Simulation summary

Task: estimate the r2SCAN on HSE06 geometries result for Fe on In's site in bixbyite In2O3 in Ia-3 (charge +2, spin 3/2, on the In site with 6 O at a mean 2.18 Å, about S6 symmetry, nucleus: In with 6 O at 2.11 to 2.25 Å, 3.84 Å from the atom with the most spin, mean of 6 alike) (remark: the isotropic part lacks core polarization).
Answer: Fermi contact hyperfine parameter a of ¹¹⁵In 8.07 MHz and axial component of the ¹¹⁵In hyperfine tensor, (A∥ − a_iso)/2 0.44 MHz

Task: estimate the r2SCAN on HSE06 geometries result for interstitial F next to interstitial H in InGaZnO4 in P2/m (Ga and Zn ordered in rows, charge +1, spin 1/2, about C1 symmetry, nucleus: In with 6 O at 2.15 to 2.26 Å, 3.16 Å from the atom with the most spin) (remark: a lower, rearranged state exists; the isotropic part lacks core polarization).
Answer: Fermi contact hyperfine parameter a of ¹¹⁵In -12.9 MHz and axial component of the ¹¹⁵In hyperfine tensor, (A∥ − a_iso)/2 -0.22 MHz